{"compound": "tetragonal Pt2AgZn2", "space_group": "P4/mbm, #127", "system": "(100) slab, 3.7 Å thick", "method": "HSE06", "remark": "doubtful: it includes the strain energy of another functional's geometry", "surface energy [J/m2]": 1.44}
{"compound": "trigonal InAl2NAs2", "space_group": "P3m1, #156", "system": "(11-20) slab, 5.8 Å thick", "method": "r2SCAN", "surface energy [J/m2]": 0.84}
{"compound": "rhombohedral ScHfP2", "space_group": "R-3m, #166", "system": "(10-10) slab, 4.2 Å thick", "method": "MS0", "remark": "doubtful: it includes the strain energy of another functional's geometry", "surface energy [J/m2]": 1.39}
{"compound": "monoclinic SrCuMnSe3", "space_group": "P2_1/m, #11", "system": "(010) slab, 3.9 Å thick", "method": "PBEsol+SOC", "surface energy [J/m2]": 0.35}
{"compound": "tetragonal CaRuSn", "space_group": "P4/nmm, #129", "system": "(100) slab, 11.3 Å thick", "method": "r2SCAN", "surface energy [J/m2]": 1.22}
{"compound": "orthorhombic ordered PbSe0.5Te0.5", "space_group": "Pmmn, #59", "system": "(100) slab, 8.8 Å thick", "method": "HSE12", "remark": "doubtful: it includes the strain energy of another functional's geometry", "surface energy [J/m2]": 0.24}
{"compound": "hexagonal Sr2Au3Al6", "space_group": "P-62m, #189", "system": "(10-10) slab, 20.6 Å thick", "method": "r2SCAN", "surface energy [J/m2]": 1.04}
{"compound": "tetragonal silver thioarsenate (Ag3AsS4)", "space_group": "I-42m, #121", "system": "(100) slab, 5.6 Å thick", "method": "PBEsol", "surface energy [J/m2]": 0.36}
{"compound": "L12 MnPd3", "space_group": "Pm-3m, #221", "system": "(111) slab, 11.1 Å thick", "method": "r2SCAN", "remark": "doubtful: it includes the strain energy of another functional's geometry", "surface energy [J/m2]": 1.49}
{"compound": "Sc2TiZn6", "space_group": "P6/mmm", "system": "(10-10) surface, 12.8 Å film", "method": "HSE06", "remark": "doubtful: it includes the strain energy of another functional's geometry", "surface energy [J/m2]": 1.52}
{"compound": "trigonal NaLiNb2Se4", "space_group": "P-3m1, #164", "system": "(10-10) slab, 6.1 Å thick", "method": "r2SCAN", "surface energy [J/m2]": 1.07}
{"compound": "rhombohedral MgPbS2", "space_group": "R-3m, #166", "system": "(11-20) slab, 7.8 Å thick", "method": "N12", "remark": "doubtful: it includes the strain energy of another functional's geometry", "surface energy [J/m2]": 0.32}